Calculated properties

rocksalt silicon carbide by DFT (PBEsol) → formation energy 0.38 eV per atom; vs expt.: SiC (β, cubic, F-43m): formation enthalpy = -65.3 kJ/mol (298 K)
tin monosulfide [#44], -1.2% (010) biaxial strain by rev-vdW-DF2 → longest center-to-vertex distance in the S coordination polyhedron 2.913 Å, strain component in the direction normal to (010) 0.258 %